compound, system, functional, remark, result
an O vacancy in amorphous In-Nb oxide (In:Nb = 5:1), "mean over 3 sites with 1 In + 1 Nb around the O site, Fermi level at the conduction band minimum, against ½O2", HSE, "a learned potential made the glass; not checked against measurements; single trapped electrons weren't searched, and may be lower in hybrids", formation energy (charge +2) 2.91 eV
atomic H adsorbed on Al-terminated γ-TiAl(110) precovered with 3.7 CH3CH(CH3)O per nm², 1.37 nm² cell, optB88-vdW//rev-vdW-DF2, the same calculation in rev-vdW-DF2 missed its lab check on clean surfaces; the search may have missed a lower arrangement of the layer, formation energy (against H2(g)) -0.73 eV; change in adsorption energy from the clean surface (positive if weaker) -0.18 eV